## thermally driven ALD of molybdenum on Mo(111) with [Mo(η5-C5H5)(CO)2(NO)] in the first half-cycle and HCOOH in the second, doses: 10 Pa for 2 s then 100 Pa for 10 s, with 5 s purges
a mean-field microkinetic model on r2SCAN+rVV10//rev-vdW-DF2 (worse than guessing on published processes) results
remark: this model missed its lab check; the precursor already loosens a ligand as it lands; the model has no sink for the precursor's carbon, so any that stays limits growth; saturation is unsure, as dense layers rebuild the surface; no growth of Mo, with solid MoO2 favoured; that may be false, as this functional puts deposition too far uphill; not yet steady
net per-cycle Mo growth at 100 °C: 0.0057 atoms/nm²